{"compound": "SiO2", "space_group": "I41/amd", "method": "DFT-PBEsol", "remark": "doubtful", "energy relative to the P6222 structure [meV/atom]": 100.8}
{"compound": "alpha-quartz GeO2", "method": "AM05", "remark": "doubtful: it includes the strain energy of another functional's geometry", "energy relative to the P6222 structure [meV/atom]": -59.89}
{"compound": "SnO2", "space_group": "P3121", "method": "DFT-PBE", "energy relative to the P6222 structure [meV/atom]": -70.79}